Calculated properties

When an As_i center in silicon-I (charge 0, spin 1/2, about Cs symmetry, nucleus: Si with 4 Si at 2.36 to 2.39 Å, 3.04 Å from the atom with the most spin, mean of 2 alike) is calculated with r²SCAN on HSE06 geometries (remark: the isotropic part lacks core polarization), the ²⁹Si a_iso is -66.6 MHz and the anisotropic part b of the silicon-29 hyperfine interaction (where A∥ = a + 2b) is -1.34 MHz.